Calculated properties

Compound  Space group  System  Functional  Remark  Result
ordered Mg0.2Hg0.8Se  F222  -  r2SCANh  -  theoretical widest gap near the Fermi level 0.331 eV; theoretical gap between filled and empty levels 0.331 eV
vanadium(III) fluoride  Pm-3m  -  PBEsol+DMFT  -  largest lasting moment of a d shell in the paramagnet 1.960 μB; largest instantaneous moment of a d shell 2.079 μB
Te2As2Se  -  neutral tellurium on the selenium site in a sheet, 60-atom cell, μi = μi(pure element)  vdW-DF3-opt2  doubtful: it includes the strain energy of another functional's geometry  formation energy 0.44 eV
intermetallic Ti5VGa6(001) surface  Immm  film thickness 17.5 Å  BLYP  doubtful: it includes the strain energy of another functional's geometry  surface energy 0.88 J/m²
FeCu4Se2S2  Fmm2  -  r2SCAN  -  mean distance from Se to its 5 nearest neighbours 2.414 Å
VNi6Ge6 (vanadium nickel germanide)  P6/mmm  -  r2SCAN+rVV10  -  net magnetic moment 0.19 μB per atom
Ni7In3  C2/m  (010) surface, 5.7 Å film  HSE06  -  density of states within about 0.2 eV of the Fermi level 0.467 states/eV per atom
intermetallic Ag12In3Sn  Fmmm  neutral silver on the indium site (site 1 of 2), 32-atom cell, μi = μi(pure element)  r2SCAN  -  formation energy 0.10 eV
RbMnSe2 (rubidium manganese selenide)  I-4m2  (100)-oriented surface, film thickness 5.9 Å  r2SCAN  -  net magnetic moment 1.00 μB per atom
intermetallic Zr2V3Pt  P6_3/mmc  -  HSE06  doubtful: it includes the strain energy of another functional's geometry  formation energy -0.48 eV per atom
Mg2CuTeO6  P1  neutral vacancy on the oxygen sublattice (site 6 of 6), 30-atom cell, μi = μi(pure element)  MACE-MPA-0 (machine-learned potential)  doubtful  formation energy 2.49 eV
In3Cu2Co2Sb3 (indium copper cobalt antimonide)  P3m1  (11-20)-oriented surface, film thickness 8.3 Å  r2SCAN  doubtful: it includes the strain energy of another functional's geometry  surface energy 0.86 J/m²
In3GaN4  P-4m2  -  r2SCAN  -  lattice constant a 3.434 Å; lattice constant c 9.805 Å
Na4H4ClF7  Cm  -  r2SCAN  -  formation energy -2.25 eV per atom
intermetallic V11Ru  Immm  -  r2SCAN+SOC  -  density of states within about 0.4 eV of the Fermi level 1.296 states/eV per atom
intermetallic Hf6PtAl2  P-62m  substitutional cadmium on the aluminum site, on 1 of 6 sublattice sites  HSE03  -  density of states within about 0.4 eV of the Fermi level 0.736 states/eV per atom